compound & space group & functional & result \\
\hline
sodium yttrium oxide (NaYO$_{2}$) & R$\bar{3}$m & r2SCAN shifted to the HSE06 gap & absorption threshold for vertical transitions at α = 1 μm⁻¹ 6.06 eV; theoretical absorption onset energy minus bandgap 0.04 eV; absorption threshold for vertical transitions at α = 10 μm⁻¹ 6.37 eV; α$_{dir}$(589 nm) 0.00 per μm; η$_{max}$ of an ideal 0.5 μm thick solar cell (direct transitions only) 0.0 % \\
CuLu$_{2}$B$_{4}$O$_{10}$ & P2$_{1}$/c, no. 14 & r2SCAN shifted to the HSE06 gap & long-wavelength refractive index 1.82; ion-clamped dielectric constant 3.30; index of refraction at 589 nm 1.83; double refraction at long wavelengths 0.054; birefringence at 589 nm 0.060; Abbe's number 62 \\
ZnAlAsS & R3m & GW (G0W0 from r2SCAN) & theoretical electronic band gap 2.7 eV \\
BaCrCuAs2 & I-4m2 & HSE06 & theoretical E$_{g}$ (one spin channel) 1.31 eV \\